Simulation summary

We ran r2SCAN on a sheet of V2MoReSeS7 (on the lattice of W2MoReSeS7) and found that its max. atomic spin moment m_s is 0.693 Bohr magnetons.
When LaAgV2O6 (lanthanum silver vanadium oxide) (P4/mmm, No. 123) is calculated with SCAN, the D(E) averaged from about 0.2 eV below to about 0.2 eV above E_F is 0.245 states/eV per atom, the spin polarization near the Fermi level is 99.79 % and the max. atomic spin moment m_s is 1.063 Bohr magnetons.
When SrBaZr2O6 (strontium barium zirconium oxide) (P4/mmm, No. 123) (+1.5% uniaxial strain along [100]) is calculated with SCAN, the computed band gap E_g is 3.72 eV.
We ran vdW-DF-C09 on HfPtTe4 (hafnium platinum telluride) (P2/m, No. 10) and found that its average volume per atom is 27.8 Å³/atom.
When ordered Sn0.25Si0.75 (R3m, No. 160) is calculated with PET-OMat-S (machine-learned potential), the lowest zone-centre optic mode frequency (negative when imaginary) is 74.77 cm⁻¹.
We ran PBEsol on Na4HgAs2 (sodium mercury arsenide) (R-3m, No. 166) and found that its hole effective mass m_h* harmonically averaged over directions is 0.584 m_e, its G_H is 10.68 GPa, its aggregate Young's modulus Y (VRH) is 27.58 GPa, its elastic stiffness constant C11 is 42.57 GPa and its elastic stiffness constant C12 is 10.27 GPa.
When wurtzite AlSb is calculated with PBE, the elastic stiffness constant C13 is 23.17 GPa, the elastic stiffness constant C33 is 104.5 GPa, the elastic stiffness constant C44 is 22.95 GPa, the Hill-averaged Poisson ratio is 0.261, the empirically estimated Vickers hardness is 4.255 GPa and the longitudinal wave speed c_L in a polycrystal is 4.617 km s⁻¹. In the lab, AlSb (F-43m) shows a Knoop hardness of 4 GPa and a longitudinal speed of sound of 4.85 km/s (298 K). In the lab, AlSb (zincblende, F-43m) shows a Poisson's ratio of 0.33.
When In2O3 (indium oxide) (Fdd2, No. 43) is calculated with MACE-MPA-0 (machine-learned potential), the formation energy per atom is -1.60 eV atom⁻¹. Experimentally, In2O3 (Ia-3) has a formation enthalpy of -222.47 kcal/mol (298 K).
When InAgO (indium silver oxide) (Cmme, No. 67) is calculated with MACE-MPA-0 (machine-learned potential), the average volume per atom is 20.3 Å³/atom.
We ran revPBE on δ-HAlO2 (Pnnm, No. 58) and found that its computed band gap E_g is 6.28 eV.
When Mn2AsBr (P3m1, No. 156) (at 4 GPa) is calculated with rVV10, the average volume per atom is 20.4 Å³/atom.
When VAsCl (Amm2, No. 38) (-4.5% biaxial strain in the (100) plane) is calculated with PBE+D3(BJ), the magnetic moment is 0.01 Bohr magnetons per atom.
We ran r2SCAN on NiVMoO7 (P-1) and found that its max. atomic spin moment m_s is 1.800 Bohr magnetons.
When SbFeO3 (R3c, No. 161) is calculated with HSE06, the computed band gap E_g is 3.07 eV.
When WP (tungsten phosphide) (F-43m, No. 216) is calculated with PBEsol, the D(E) averaged from about 0.2 eV below to about 0.2 eV above E_F is 1.371 states/eV per atom, the average Fermi velocity is 3.541 10⁵ m/s and the total energy with respect to the WC structure type is 1116 meV per atom.
We ran revPBE on TaTiN2 (tantalum titanium nitride) (P4/mmm, No. 123) (+0.8% biaxial strain in the (001) plane) and found that its D(E) averaged from about 0.2 eV below to about 0.2 eV above E_F is 0.453 states/eV per atom, its average Fermi velocity is 8.249 10⁵ m/s, its energy relative to the unstrained structure is 2.669 meV per atom and its average in-plane stress (tensile positive) is 5.548 GPa.
When TiMo3N4 (titanium molybdenum nitride) (P-3m1, No. 164) is calculated with MACE-MPA-0 (machine-learned potential), the G_H is 180.9 GPa, the aggregate Young's modulus Y (VRH) is 470.7 GPa, the elastic stiffness constant C11 is 618.9 GPa, the elastic stiffness constant C12 is 270.3 GPa, the elastic stiffness constant C13 is 249.3 GPa and the elastic stiffness constant C33 is 795.4 GPa.
We ran PBEsol on ZrNbN2 (zirconium niobium nitride) (P-6m2, No. 187) and found that its average volume per atom is 11.1 Å³/atom.
We ran PET-OMat-S+D3(BJ) (machine-learned potential) on Al4P2AsSb (Pm, No. 6) and found that its average volume per atom is 22.9 Å³/atom.
We ran PBEsol on a sheet of MoZrS4 (molybdenum zirconium sulfide) and found that its formation energy per atom is -1.02 eV atom⁻¹.
We ran PBE on cubic perovskite BaMoO3 (at 2 GPa) and found that its lowest zone-centre optic mode frequency (negative when imaginary) is 142.2 cm⁻¹.
When CTiO4 (R-3m, No. 166) (at 8 GPa) is calculated with PBE, the computed direct gap E_g,dir is 1.834 eV.
When zinc-blende GaSb (F-43m) (+3% uniaxial strain along [111]) is calculated with rev-vdW-DF2, the energy relative to the unstrained structure is 6.945 meV per atom and the stress along the uniaxial loading direction (positive for tension) is 2.369 GPa.
When CoNi4Si10 (cobalt nickel silicide) (I4/m, No. 87) is calculated with rSCAN, the D(E) averaged from about 0.4 eV below to about 0.4 eV above E_F is 0.200 states/eV per atom.
We ran LDA on SnS2 (tin sulfide) (Fd-3m, No. 227) (+2% uniaxial strain along [110]) and found that its computed direct gap E_g,dir is 1.001 eV. As measured, unstrained SnS2 (CdI2 type, P-3m1) has a smallest direct gap of 2.88 eV (single crystal, forbidden direct transitions, optical absorption).
We ran PET-OMat-S (machine-learned potential) on Ca3AsSb (Pm-3m, No. 221) and found that its average volume per atom is 33.2 Å³/atom.
We ran PBEsol on KLaZrRuO6 (F-43m, No. 216) and found that its formation energy per atom is -2.51 eV atom⁻¹.
When ZrSi5N8 (Pm, No. 6) is calculated with PBEsol (remark: doubtful: it includes the strain energy of another functional's geometry), the formation energy per atom is -1.16 eV atom⁻¹.
We ran LDA on LaPd2Ge2 (lanthanum palladium germanide) (I4/mmm, No. 139) (-4.5% uniaxial strain along [001]) and found that its D(E) averaged from about 0.2 eV below to about 0.2 eV above E_F is 0.502 states/eV per atom.
We ran WC on wurtzite GeC (started as wurtzite) (remark: doubtful: it includes the strain energy of another functional's geometry) and found that its relative total energy (P3m1 phase taken as zero) is 3.89 meV per atom.
When Ti4MoC5 (titanium molybdenum carbide) (R-3m, No. 166) is calculated with PET-MAD-S 1.6 (machine-learned potential) (remark: without LO-TO splitting), the ω_max(Γ) is 686 cm⁻¹.
We ran PET-OMAD-S (machine-learned potential) on ZrTiTa2Ir4Si4 (Pm) (-3% biaxial strain in the (001) plane, other dimensions held) and found that its energy relative to the unstrained structure is 44.10 meV per atom and its average in-plane stress (tensile positive) is -17.15 GPa.